DFT results

| Crystal | Symmetry | Theory | Result |
|---|---|---|---|
| Y4GaSbN | No. 63 | r2SCAN | states at Fermi level with spin-orbit coupling 0.57 per eV per atom |
| Sc8IrCu2 | No. 12 | r2SCAN | states at Fermi level with spin-orbit coupling 0.42 per eV per atom; cohesive energy with spin-orbit coupling 4.57 eV/atom |
| TiPdBi | No. 139 | r2SCAN | states at Fermi level with spin-orbit coupling 0.59 per eV per atom |
| HfRhAl5 | No. 123 | r2SCAN | states at Fermi level with spin-orbit coupling 0.29 per eV per atom; cohesive energy with spin-orbit coupling 4.80 eV/atom |
| Ba2Sc2Sb2S | No. 139 | r²SCAN+rVV10 | states at Fermi level with spin-orbit coupling 0.93 per eV per atom |
| Hf2Fe2Al | No. 71 | r2SCAN | states at Fermi level with spin-orbit coupling 0.54 per eV per atom; cohesive energy with spin-orbit coupling 5.17 eV/atom |
| Ba6PdAg2Au | P21/c | r2SCAN | states at Fermi level with spin-orbit coupling 0.66 per eV per atom |
| Sr2MgAu4Al3 | P-4m2 | r2SCAN | states at Fermi level with spin-orbit coupling 0.53 per eV per atom |
| Cs2LiTlBr5 | No. 36 | r²SCAN+rVV10 | states at Fermi level with spin-orbit coupling 0.09 per eV per atom |
| PdPtGe2 | No. 26 | r2SCAN | states at Fermi level with spin-orbit coupling 0.26 per eV per atom |
| SrPa2Se5 | No. 140 | r²SCAN+rVV10 | states at Fermi level with spin-orbit coupling 0.74 per eV per atom |
| YAu2Al2 | No. 129 | r2SCAN | states at Fermi level with spin-orbit coupling 0.40 per eV per atom |